r²SCAN predicts that Sb at the bcc Mo Σ19 (116)[1-10] symmetric tilt boundary (most open Mo substitutional site, solute coverage 1/0.61 nm⁻²) (remark: this method missed its lab check) has a segregation energy from a substitutional site in bulk Mo (negative if bound) of -1.17 eV.